Calculated properties

HfZrO4 [Pc], Sc_Hf–Ti_Hf pair, polar orthorhombic phase, Hf and Zr in alternate (001) planes, charge 0, spin 1/2, about C1 symmetry, nucleus: O with 1 Hf at 2.02 Å, 1 Zr at 2.13 Å and 1 Sc at 2.16 Å, 2.71 Å from the atom with the most spin / DFT-HSE06 (remark: a lower, rearranged state exists; the sign means little, as η is near 1) / ¹⁷O CQ -0.84 MHz / quadrupole asymmetry parameter 1
monoclinic HfO2 [P21/c], F on O's site next to Si on Hf's site, charge 0, spin 1/2, on the O site with 3 Hf at a mean 2.08 Å, about C1 symmetry, nucleus: O with 1 Si at 1.72 Å and 2 Hf at 2.12 to 2.13 Å, 1.72 Å from the atom with the most spin / DD-PBE0 on HSE06 geometries (remark: the sign means little, as η is near 1) / ¹⁷O CQ -2.49 MHz
α-Al2O3, C_Al–Zn_Al pair, charge +2, spin 1, about C1 symmetry, nucleus: O with 3 Al at 1.79 to 1.88 Å, 2.51 Å from the atom with the most spin / r2SCAN on HSE06 geometries / ¹⁷O CQ 3.33 MHz / integrated spin magnetization in the atom's Voronoi volume 0.105 electrons
m-ZrO2, N_O–F_i pair, charge -1, spin 1/2, on the O site with 3 Zr at a mean 2.09 Å, about C1 symmetry, nucleus: O with 4 Zr at 2.13 to 2.33 Å, 2.67 Å from the atom with the most spin / r2SCAN on HSE06 geometries (remark: this charge is never the stable one) / ¹⁷O CQ -0.91 MHz / integrated spin magnetization in the atom's Voronoi volume 0.024 electrons
alpha-quartz SiO2 [P3221], Ga_Si–Sn_Si pair, charge 0, spin 1/2, about C1 symmetry, nucleus: O with 1 Si at 1.60 Å and 1 Ga at 1.78 Å, 2.68 Å from the atom with the most spin / r2SCAN on HSE06 geometries / ¹⁷O CQ -3.78 MHz / integrated spin magnetization in the atom's Voronoi volume 0.118 electrons
rutile SnO2 [P42/mnm], Ta on Sn's site next to a vacancy of Sn, charge -2, spin 1/2, about C1 symmetry, nucleus: O with 3 Sn at 2.07 to 2.08 Å, 2.63 Å from the atom with the most spin / r2SCAN on HSE06 geometries / ¹⁷O CQ 5.30 MHz / integrated spin magnetization in the atom's Voronoi volume 0.081 electrons
hexagonal La2O3, Zr_La–V_O pair, charge 0, spin 1/2, on the O site with 4 La at a mean 2.39 Å, about Cs symmetry, nucleus: O with 1 Zr at 2.06 Å and 3 La at 2.37 to 2.46 Å, 2.06 Å from the atom with the most spin, mean of 2 alike / PBEsol on HSE06 geometries (remark: this charge is never the stable one; the sign means little, as η is near 1) / ¹⁷O CQ -0.64 MHz
MgO [Fm-3m], Ti_Mg–V_Mg pair, charge +1, spin 1/2, about Cs symmetry, nucleus: O with 5 Mg at 2.01 to 2.05 Å, 3.05 Å from the atom with the most spin / r2SCAN on HSE06 geometries (remark: HSE06, which gave the structure, may spread the hole too far) / ¹⁷O CQ 0.88 MHz / integrated spin magnetization in the atom's Voronoi volume 0.063 electrons
zircon (ZrSiO4), Al_Si–Al_Si pair, charge -1, spin 1/2, about Cs symmetry, nucleus: O with 1 Al at 1.73 Å and 2 Zr at 2.05 to 2.20 Å, 2.78 Å from the atom with the most spin, mean of 2 alike / PBEsol on HSE06 geometries (remark: this charge is never the stable one; the sign means little, as η is near 1) / ¹⁷O CQ 0.07 MHz
rutile GeO2 [P42/mnm], point defect Cu_Ge, charge 0, spin 3/2, about Cs symmetry, nucleus: O with 2 Ge at 1.82 to 1.87 Å and 1 Cu at 1.94 Å, 1.94 Å from the atom with the most spin / r2SCAN on HSE06 geometries / ¹⁷O CQ 7.69 MHz / integrated spin magnetization in the atom's Voronoi volume 0.153 electrons
hafnon (HfSiO4), Si_Hf–Si_Hf pair, charge +1, spin 1/2, about C1 symmetry, nucleus: O with 1 Si at 1.70 Å and 1 Hf at 2.35 Å, with the most spin / r2SCAN on HSE06 geometries / ¹⁷O CQ -13.0 MHz / integrated spin magnetization in the atom's Voronoi volume 0.792 electrons
bixbyite In2O3 [Ia-3], Zr on In's site next to a vacancy of In, charge -1, spin 1/2, on the In site with 6 O at a mean 2.18 Å and the In site with 6 O at a mean 2.19 Å, about C1 symmetry, nucleus: O with 4 In at 2.16 to 2.22 Å, 2.66 Å from the atom with the most spin / DD-PBE0 on HSE06 geometries (remark: this charge is never the stable one; the sign means little, as η is near 1) / ¹⁷O CQ -1.36 MHz